Computed values

Q: What does r2SCAN give for MoP2 (Cmc21) (+2% biaxial strain in the (100) plane)?
A: The longest distance from Mo to its first shell of neighbours is 2.568 Å and the strain normal to the (100) plane is -1.126 %.

Task: estimate the HSE06 result for wolframite-type nickel(II) molybdate (-1% biaxial strain in the (001) plane) (remark: not the ground state).
Answer: longest distance from Mo to its first shell of neighbours 2.139 Å and strain normal to the (001) plane 0.756 %